Compound  Symmetry  Functional  Remark  Formation energy [eV/atom]  observed
Ba3Co2Si4O14  C2  PBE+U  -  -2.92  -
Bi2 O6 Pb1 Zr1  R32  PBE  doubtful: it includes the strain energy of another functional's geometry  -1.55  -
NbMnCoGa  F-43m  SevenNet-l3i5 (machine-learned potential)  -  -0.27  -
Bi1 Sb3 Se2 Te4  R3m  optB88-vdW  doubtful: it includes the strain energy of another functional's geometry  -0.21  -
Hf1 O4 Sn1  P4̄m2  PBEsol  -  -2.64  -
In1 Na1 Se1  P4/mmm  PBE  -  -0.46  -
Ag1 In1 O6 V2  P4/mmm  PBE  doubtful: it includes the strain energy of another functional's geometry  -1.58  -
Al5 B1 N6  P3m1  SevenNet-0 (machine-learned potential)  -  -1.25  -
Co2OTe  P3m1  PBE  doubtful: it includes the strain energy of another functional's geometry  -0.19  -
ordered Ga₀.₈₇₅Al₀.₁₂₅N  P3m1  PET-OMAD-S (machine-learned potential)  -  -0.72  -
TiMo  Pm-3m  PBE  -  -0.03  -
B1 Fe3 La1  Imma  PBE  -  -0.11  -
Heusler NbRu₂Al  -  PBE  -  -0.65  -
ordered ZrS₁.₂₅Se₀.₇₅  P3m1  r2SCAN  doubtful: it includes the strain energy of another functional's geometry  -1.70  -
Pb5SnS3Se3  Cm  SCAN  doubtful: it includes the strain energy of another functional's geometry  -0.57  -
O2 Si1  C2  PBEsol  -  -2.83  O2 Si1 (alpha, P3121): formation enthalpy -910.94 kJ/mol (298 K)
In2NiSn  Fm-3m  PBE  -  0.30  -
ordered Sn₀.₇₅Ge₀.₂₅O₂  Pmmm  r2SCAN  -  -1.84  -
Sn2PbSeTe2  P21/m  PBE  -  -0.37  -
Nb1 O6 Pb2 Ti1  Amm2  revPBE  doubtful: it includes the strain energy of another functional's geometry  -2.06  -
Al2 N1 P1  P3m1  LDA  -  -0.92  -
TiNb3WC5  R3m  PBE  -  -0.53  -
NaBi  P4/mmm  PBEsol  -  -0.32  formation enthalpy -15.6 kcal/mol, or -0.338 eV/atom (298 K)
PbGeAs2  R3m  r2SCAN+rVV10  -  0.07  -